Computed values

Formula, Space group, Case, Functional, Remark, Result
single Au adatom at a close-packed step of Ta(110), -, -, GGA-PBEsol, -, d(Ta)_min at the bottom of the step 2.63 Å; adatom Bader charge at the step's foot -0.90 e; absolute value of the Hirshfeld magnetic moment at the step's foot 0.00 μ_B
a shorted capacitor of polar (Pca21) Hf0.5Zr0.5O2 (001) between O-ended IrO2(100) electrodes, -, "8 cation planes thick, ordered alloy, rutile IrO2 strained to fit the film, abrupt single-domain model, polarization counted from cubic fluorite, with 1/2 O added and 1/2 H added for each outermost cation at its top interface", TASK on r2SCAN+rVV10 geometries, not checked against measurements; sensitive to spin, "ΔΦBn (mean of top and bottom interfaces, up minus down polarization) 1.03 eV"
H transfer from adsorbed Si2H6 to the Ni/Si-terminated NiSi(010) surface (unit cell with b < a < c) to give SiH3SiH2* and H*, -, -, harmonic transition-state theory on rev-vdW-DF2, this method missed its lab check on barriers; further bonds break past the saddle, "common logarithm of the rate constant of the back reaction in s⁻¹ per site, at 300 °C and unit coverages 6.4; log10 γ at 300 °C, γ = reaction probability per gas-surface collision 0.0"
amorphous oxide of In and Ga in the atomic ratio 1:1, -, "Ga atom (bonded to 4 O at 1.79 to 1.91 Å), defect-free, quenched sample 7", HSE06 on r2SCAN geometries, such values missed their lab check; a learned potential made the glass, ⁷¹Ga quadrupole coupling C_Q (eQV_zz/h) 21.6 MHz
HfC, Fm-3m, "in tension along [110], other stresses relaxed", GGA-PBEsol, -, true stress at 15% tensile strain 47.3 GPa
a-In–Ga–Zn–O with cation ratio In:Ga:Zn = 2:1:2, -, "O atom (bonded to 1 In and 3 Zn; 2.99 Å from the defect) at interstitial H (charge -1; as H on metal; nearest metals Zn at 1.6 Å, In at 1.9 Å, Ga at 3.4 Å, Zn at 3.5 Å and Zn at 3.5 Å)", r²SCAN, "not checked against measurements; a learned potential made the glass; usually not the lowest form at this charge; without the cell's charged background, about 0.2 eV higher per unit of positive charge; with the core hole its sign may differ", "O 1s XPS binding energy shift (initial-state approximation) referenced to the mean of all O sites in the defect-free film 0.20 eV; O 1s binding energy shift in the initial-state approximation, relative to the same atom without the defect -0.12 eV"
otherwise passivated Si(001)-(2×1):Cl surface, -, "reaction B(CH3)3(g) → B(CH3)2* + CH3* (dissociative adsorption) at the two atoms of one dimer (bare Si and bare Si), 2.36 nm² cell", transition-state theory on r2SCAN+rVV10, this method missed its lab check on barriers, "log10 of the reaction rate per free site (s⁻¹) from the gas phase at 1 Torr and 400 °C 2.4; log10 of the reaction rate per free site (s⁻¹) from the gas phase at 1 Torr and 600 °C 2.2; log10 of the reaction rate per free site (s⁻¹) from the gas phase at 1 Torr and 800 °C 2.0; log10 of the reaction rate per free site (s⁻¹) from the gas phase at 1 Torr and 1000 °C 2.0; base-10 log of the elementary-step rate constant, in s⁻¹, from the adsorbed initial state at 400 °C 9.9; base-10 log of the elementary-step rate constant, in s⁻¹, from the adsorbed initial state at 600 °C 10.1"
hydroxylated wurtzite ZnO(0001) (5.6 bridging OH/nm²), -, "band of the O-H stretch of weakly hydrogen-bonded OH bonded to three Zn (one mode per cell) at the reacting site after the step O-H* + MoO2Cl2 → O-MoO2Cl* + HCl, 1.1 nm² cell", rev-vdW-DF2, the slab has an unscreened polarization field; the product may have lower forms, average interatomic distance in the bonds that stretch 0.973 Å
gaseous SiCl2(NMe2), -, name: dichloro(dimethylamido)silicon, binary-encounter-Bethe (BEB) theory on G0W0 levels//ωB97X-D3(BJ), not checked against measurements, total electron-impact ionization cross section at 70 eV 18.3 Å²; total electron-impact ionization cross section at 100 eV 17.5 Å²; total electron-impact ionization cross section at 200 eV 13.6 Å²; total electron-impact ionization cross section at 500 eV 7.79 Å²; total electron-impact ionization cross section at 1000 eV 4.68 Å²
reaction Ir(cod)(Cp)* → Ir(cyclo[CCH2CH2CHCHCH2CH2CH])(Cp)* + H* on Ir(211) precovered with 1.6 (Cp) per nm², -, "1.82 nm² cell, cod: 1,5-cyclooctadiene", harmonic transition-state theory on optB88-vdW//rev-vdW-DF2, "the same calculation in rev-vdW-DF2 missed its lab check on clean surfaces' barriers; the barrier may be far too high, as the path may not begin at the reactant's lowest pose; any barrier to entering the layer is left out; may be too fast, as any rise to the separated fragments isn't counted", decadic logarithm of the reactive sticking coefficient at 300 °C in the absence of blocking by the layer 0.0
adsorbed CH2F2 on Rh(100), -, -, detailed balance with unit sticking on rev-vdW-DF2, this method missed its lab check on binding energies, log10 k_des (s⁻¹) at 200 °C 12.9; log10 k_des (s⁻¹) at 300 °C 13.1; log10 k_des (s⁻¹) at 400 °C 13.2
gas-phase dissociation NbCl5(thf)⁺ → NbCl4(thf) + Cl⁺, -, thf: tetrahydrofuran, ωB97M-V//ωB97X-D3(BJ), not checked against measurements, reaction energy for dissociation at 0 K 6.30 eV
V_O near the HfSiO4/Si(001) interface, -, "0.9 Å into the amorphous HfSiO4 from interface 1, the upper (001) face of Si against HfSiO4, total charge +1, reaction: among the atoms of Si-H-Si, a step that breaks Si-H and forms Si-Si, O-Hf and O-H", r²SCAN, one path at one site in one model; not checked against measurements, reaction energy -0.11 eV
amorphous oxide of Ga and Zn in the atomic ratio 2:1, -, "Zn atom (bonded to 3 O; to 4 O without the defect; 3.68 Å from the defect) at interstitial H (charge -1; as a hydroxyl; nearest metals Ga at 2.5 Å, Zn at 2.5 Å, Zn at 2.5 Å, Ga at 3.0 Å and Ga at 3.0 Å)", LAK on r2SCAN geometries, such values missed their lab check; a learned potential made the glass; metals trap two of the electrons; includes a lasting rearrangement of the glass, ⁶⁷Zn quadrupolar coupling constant C_Q 51.9 MHz
tetragonal rutile SnO2, -, "In at the Sn position, charge 0, spin 1/2, about Cs symmetry, nucleus: Sn with 6 O at 2.06 to 2.08 Å, 3.69 Å from the atom with the most spin", PBEsol on HSE06 geometries, the isotropic part lacks core polarization, isotropic component of the tin-119 hyperfine tensor 24.8 MHz; anisotropic part (A∥ − a)/2 of the ¹¹⁹Sn hyperfine interaction -0.25 MHz
interstitial In near the a-HfO2/a-In3GaZn2O8 interface, -, "0.7 Å into the amorphous In3GaZn2O8 from interface 1, bonded to 5 O at charge +3, bonded to 1 Hf + 3 O + 1 Zn at charge +1", HISS, one site in one model; the same calculation in HSE06 missed its lab check, "spacing of the (q/q−1) and (q+1/q) charge transition levels, U_eff = ε(q/q−1) − ε(q+1/q), at q = +2 -1.11 eV"